Simulation summary

## Ti₂MnSe₆ (C2/m), In(Ti) defect, 1 of 6 replaced
rVV10 results
average DOS within approximately ±0.4 eV of the Fermi level: 0.380 states/eV per atom
near-EF spin polarization: 4.49 %
total spin magnetic moment of the cell: 8.774 μB
largest local spin magnetic moment μ_spin: 2.948 μB

## Cd₃Zn₄S₇ (Cm), neutral V(Zn) defect (site 4 of 4), 28-atom supercell, referenced to the pure elements
HSE06 hybrid DFT results
remark: doubtful: it includes the strain energy of another functional's geometry
ΔEf: 5.5 eV

## MgCrP₂O₇ (C2), As(P) defect, 25% As-doped
GAM results
remark: doubtful
calculated max. energy gap near EF: 1.392 eV

## (100) Pd₂AgSn₈ surface (C2/m), 8.2 Å thick layer
r2SCAN meta-GGA results
average nearest-neighbor distance: 2.721 Å
distance between the top and bottom atomic planes of the slab: 7.026 Å
separation of the closest pair of atoms: 2.688 Å